Calculated properties

α-cristobalite SiO2(101) with 4.9 single silanols per nm², Ta atom (bonded to 5 F, and to O of the surface) of intact adsorbed TaF5, coverage 0.61 per nm²
functional: r2SCAN+rVV10
shortest bond length Ta-F: 1.84 Å
longest bond length Ta-F: 1.91 Å
bond length Ta-O (to the surface): 2.22 Å
height above the adsorbate-free surface's top heavy atom: 2.1 Å

clean Rh(111) surface, Ta atom (bonded to 5 F, and to Rh of the surface) of intact adsorbed TaF5, surface coverage 1.01 nm⁻²
functional: r2SCAN+rVV10
shortest bond length Ta-F: 1.87 Å
longest bond length Ta-F: 1.99 Å
bond length Ta-Rh (to the surface): 2.65 Å
height above the adsorbate-free surface's top heavy atom: 2.6 Å